At the r²SCAN+rVV10 level, a freestanding HfO2 membrane with (100) faces and 6 cation layers, derived from the monoclinic P21/c polymorph (with 1 × (3 O replaced by 2 N) on each face per 27 Å² cell) (remark: not checked against measurements) shows a mean cation Bader charge QB in cation layer 1 from the higher-vacuum-level side of 2.39 e, a mean cation Bader charge QB in cation layer 2 from the higher-vacuum-level side of 2.57 e, a mean cation Bader charge QB in cation layer 3 from the higher-vacuum-level side of 2.65 e, a mean cation Bader charge QB in cation layer 4 from the higher-vacuum-level side of 2.65 e, a mean cation Bader charge QB in cation layer 5 from the higher-vacuum-level side of 2.57 e and a mean cation Bader charge QB in cation layer 6 from the higher-vacuum-level side of 2.37 e. According to r²SCAN+rVV10, an unsupported (001) nanosheet comprising 2 cationic layers of orthorhombic Pca21-ZrO2 (polar axis c, in-plane lattice relaxed, with areas as cut, bare, faces named by its polarization as cut) (remark: not checked against measurements; the film left that phase as it relaxed, and what it became depends on the search) has a mean cation q_Bader (cation layer 1 from the +P face) of 2.61 e and a mean cation q_Bader (cation layer 2 from the +P face) of 2.61 e. At the r²SCAN+rVV10 level, a freestanding Hf0.5Zr0.5O2 membrane with (-111) faces and 5 cation layers, derived from the monoclinic P21/c polymorph (Hf and Zr in alternate planes, with 2 × (O replaced by 2 F) on each face per 44 Å² cell) (remark: not checked against measurements) shows a mean cation Bader charge QB in cation layer 1 from the higher-vacuum-level side of 2.69 e, a mean cation Bader charge QB in cation layer 2 from the higher-vacuum-level side of 2.66 e, a mean cation Bader charge QB in cation layer 3 from the higher-vacuum-level side of 2.66 e, a mean cation Bader charge QB in cation layer 4 from the higher-vacuum-level side of 2.66 e and a mean cation Bader charge QB in cation layer 5 from the higher-vacuum-level side of 2.71 e.